Calculated properties

lithium phosphate in Pnma, (210) surface, outermost layer Li, subsurface O and Li, from the bulk band edges by DFT-HSE06 => electron affinity -0.71 eV
Al2MgSiN4 in I-42m, titanium dopant on an aluminum site (Ti_Al), under the most favorable growth conditions for the defect by r2SCAN with HSE06 band edges (remark: further charges may be stable) => formation energy with Fermi level at valence band top (charge +1) -1.61 eV
Hf3GeO8 in I-42m, neutral germanium monovacancy (V_Ge), Ge-rich regime by DFT-r2SCAN => change of net moment 0.0 μB
Ba2GeSe2S2 in P2_1/m, (10-1) surface, outermost layer Ba, subsurface S by r2SCAN+rVV10 => outer atoms move out from slab middle (Ba) -0.21 Å
cotunnite hafnium oxide, fluorine dopant on an oxygen site (F_O), crystallographic site 4c, frac. coords. [0.48, 0.25, 0.84] by DFT-HSE06 => transition level above valence band (+1/0) 4.96 eV, transition level below conduction band (+1/0) 0.02 eV
L12 Ni3Fe in Pm-3m, Ti at infinite dilution by DFT-r2SCAN (remark: it replaces Fe; with a chemical potential of -0.51 eV for the replaced atom) => heat of solution from its element -1.35 eV
α-quartz silica, carbon dopant on an oxygen site paired with an oxygen monovacancy (C_O–V_O) by DFT-r2SCAN (remark: C_O–v_O(+2) has rearranged away from the named sites; the host may rearrange around C_O–v_O(+2); a lower state of C_O–v_O(+2) may be missing; C_O–v_O(+2) may not be converged) => binding energy (positive if they attract) (C_O(0) + v_O(+2) → C_O–v_O(+2)) 0.85 eV
KSi2P3 in C2/c, (11-1) surface, outermost layer 2 P, subsurface Si and 2 P, from the bulk band edges by DFT-HSE06 => ionization energy 4.95 eV
strontium niobium oxide Sr4Nb2O9 in P6_3/m, titanium dopant on a niobium site (Ti_Nb) by DFT-HSE06 => transition level above valence band (+1/-1) 1.47 eV, transition level below conduction band (+1/-1) 3.95 eV
Cd2TeSe in P-4m2, (001) surface, outermost layer a half-occupied layer of Cd, subsurface Te, from the bulk band edges by r2SCAN+rVV10 => ionization energy 5.36 eV
nickel palladium silicide Ni7PdSi8 in P-1, neutral palladium monovacancy (V_Pd), Pd-rich regime by DFT-r2SCAN => formation energy 1.98 eV
Heusler InAu2Th, (100) surface, outermost layer ThIn, subsurface 2 Au by DFT-r2SCAN => work function 3.29 eV